DFT results

a switching path (energies and Berry phases in r2SCAN+U) gives rhombohedral AlFeO3 in No. 161 an intrinsic coercive field of 34.9 MV/cm. a symmetry test for polarity (on r2SCAN+U's structure) gives cubic FeTl3F6 in No. 225 an intrinsic coercive field of 0.0 MV/cm. a switching path (energies and Berry phases in r2SCAN) gives Nb4TiSr3O15 tungsten bronze in No. 100 an intrinsic coercive field of 2.4 MV/cm. a symmetry test for polarity (on r2SCAN+rVV10's structure) predicts that orthorhombic Al4CrO10H5 in No. 62 has an intrinsic coercive field of 0.0 MV/cm. a switching path (energies and Berry phases in r2SCAN) gives orthorhombic Nb2NaO4Br3 in No. 35 an intrinsic coercive field of 5.4 MV/cm. a switching path (energies and Berry phases in r2SCAN+rVV10) predicts that monoclinic Ge2P2S6 in No. 7 has an intrinsic coercive field of 32.4 MV/cm. a switching path (energies and Berry phases in r2SCAN+rVV10) predicts that tetragonal ReNbO6 in No. 79 has an intrinsic coercive field of 7.4 MV/cm.